Computed values

BEEF-vdW run on BaCo6As2 (P4/mmm, no. 123) finished: density of states within about 0.2 eV of the Fermi energy = 1.109 states/eV per atom, DOS spin polarization near EF = -45.90 %, largest on-site spin moment = 1.896 μB
HSE06 hybrid DFT run on Ca2ZnSi (Fm-3m, no. 225) finished: density of states within about 0.2 eV of the Fermi energy = 0.150 states/eV per atom, Fermi-surface average of vF = 4.361 10⁵ m/s
rSCAN run on Y4Ir3Au (P4/mmm, no. 123), pressurized to 1.5 GPa (remark: doubtful) finished: density of states within about 0.2 eV of the Fermi energy = 0.390 states/eV per atom
r2SCAN meta-GGA run on EuCuSBr (P4/nmm, no. 129) finished: density of states within about 0.2 eV of the Fermi energy = 1.411 states/eV per atom, DOS spin polarization near EF = 97.49 %, largest on-site spin moment = 6.529 μB
mBEEF run on Hf2MnFe3 (R-3m, no. 166) finished: density of states within about 0.2 eV of the Fermi energy = 0.473 states/eV per atom, DOS spin polarization near EF = 18.21 %, largest on-site spin moment = 2.857 μB
DFT (PBEsol) run on TiMoCo3Pt3 (P-4m2), -2.25% biaxial strain in the (001) plane, other dimensions held finished: density of states within about 0.2 eV of the Fermi energy = 0.922 states/eV per atom, DOS spin polarization near EF = -37.64 %, largest on-site spin moment = 1.260 μB, mean in-plane normal stress in the tension-positive convention = -14.58 GPa
DFT (PBEsol) run on Fe2Ni (P-3m1, no. 164), (11-20)-plane biaxial strain: -1% finished: density of states within about 0.2 eV of the Fermi energy = 1.357 states/eV per atom, Fermi-surface average of vF = 2.546 10⁵ m/s, largest on-site spin moment = 2.344 μB, strain energy Es = 2.676 meV atom⁻¹, mean in-plane normal stress in the tension-positive convention = -3.625 GPa
rev-vdW-DF2 run on Mg2Pd6B (Fm-3m, no. 225) finished: density of states within about 0.2 eV of the Fermi energy = 0.338 states/eV per atom
SG4 run on PdPt5 (C2/m, no. 12), pressurized to 7.5 GPa finished: density of states within about 0.2 eV of the Fermi energy = 1.688 states/eV per atom
DFT (PBEsol) run on NbV2Ge6 (C222, no. 21), (010) plane strained biaxially by -2.25%, remaining dimensions unchanged finished: density of states within about 0.2 eV of the Fermi energy = 0.533 states/eV per atom, strain energy Es = 20.77 meV atom⁻¹, mean in-plane normal stress in the tension-positive convention = -10.40 GPa
DFT (PBEsol) run on diplatinum silicide (P-62m, no. 189), [1-100]–[0001] shear strain: +6.75% finished: density of states within about 0.2 eV of the Fermi energy = 0.204 states/eV per atom, strain energy Es = 20.36 meV atom⁻¹, τ = 6.607 GPa
r2SCAN meta-GGA run on ReFeGe (P63/mmc) finished: density of states within about 0.2 eV of the Fermi energy = 0.807 states/eV per atom, DOS spin polarization near EF = -48.63 %, largest on-site spin moment = 2.396 μB
HSE06 hybrid DFT run on K2Cu (P6/mmm) finished: density of states within about 0.2 eV of the Fermi energy = 0.350 states/eV per atom, Fermi-surface average of vF = 7.714 10⁵ m/s, elastic tensor component C11 = 7.87 GPa, elastic tensor component C12 = 14.29 GPa, elastic tensor component C13 = 0.28 GPa, elastic tensor component C33 = 19.88 GPa
SCAN run on NbMo2Ru3 (P-6m2, no. 187) finished: density of states within about 0.2 eV of the Fermi energy = 0.923 states/eV per atom
rev-vdW-DF2 run on Sn5C3Ge2 (P3m1) finished: density of states within about 0.2 eV of the Fermi energy = 0.171 states/eV per atom
HSE06 hybrid DFT run on BaHgGe (P63/mmc, no. 194), in the unit cell of BaHgSn (remark: doubtful) finished: density of states within about 0.2 eV of the Fermi energy = 0.041 states/eV per atom
WC run on RuGa2 (P4/mmm) finished: density of states within about 0.2 eV of the Fermi energy = 0.487 states/eV per atom, Fermi-surface average of vF = 4.765 10⁵ m/s
vdW-DF2 run on AgCuBr6 (P312, no. 149) finished: density of states within about 0.2 eV of the Fermi energy = 1.723 states/eV per atom
HSE06 hybrid DFT run on V4Mo3Ru2 (P-3m1, no. 164), pressurized to 8 GPa finished: density of states within about 0.2 eV of the Fermi energy = 0.427 states/eV per atom
DFT (PBEsol) run on AgInSn (C2/m, no. 12), uniaxially strained by -1% along [001] finished: density of states within about 0.2 eV of the Fermi energy = 0.449 states/eV per atom
r2SCAN meta-GGA run on RuCu4Ni (Amm2, no. 38) finished: density of states within about 0.2 eV of the Fermi energy = 0.775 states/eV per atom
AM05 run on Ta2Ge (I4/mmm) finished: density of states within about 0.2 eV of the Fermi energy = 0.483 states/eV per atom, Fermi-surface average of vF = 5.379 10⁵ m/s
r²SCAN+rVV10 run on ordered Ta0.75Nb0.25C (Fmm2, no. 42) finished: density of states within about 0.2 eV of the Fermi energy = 0.797 states/eV per atom
optB88-vdW run on tantalum (Fd-3m, no. 227) finished: density of states within about 0.2 eV of the Fermi energy = 1.122 states/eV per atom
EV93 run on Ti2Nb2MoNi (P4mm, no. 99), (110)-plane biaxial strain: -3% finished: density of states within about 0.2 eV of the Fermi energy = 1.053 states/eV per atom
LAK run on TiCuNiGa (F-43m) finished: density of states within about 0.2 eV of the Fermi energy = 0.429 states/eV per atom, Fermi-surface average of vF = 3.292 10⁵ m/s
rVV10 run on InSbTe2 (R3m, no. 160) finished: density of states within about 0.2 eV of the Fermi energy = 0.041 states/eV per atom
DFT (PBEsol) run on Pd7Sn3 (C2/m, no. 12), (001)-plane biaxial strain: +1% finished: density of states within about 0.2 eV of the Fermi energy = 0.407 states/eV per atom, strain energy Es = 2.430 meV atom⁻¹, mean in-plane normal stress in the tension-positive convention = 2.221 GPa
PBEsol+SOC run on Pt2Ni2GeSi (P4mm, no. 99) finished: density of states within about 0.2 eV of the Fermi energy = 0.132 states/eV per atom
TPSS run on YO2 (P42/mnm) finished: density of states within about 0.2 eV of the Fermi energy = 1.785 states/eV per atom
GAM run on vanadium digermanide (P6222, no. 180) finished: density of states within about 0.2 eV of the Fermi energy = 0.671 states/eV per atom
rMS-RPBEl run on Sn4C2TeSe (P-6m2), at 9 GPa (remark: doubtful) finished: density of states within about 0.2 eV of the Fermi energy = 0.362 states/eV per atom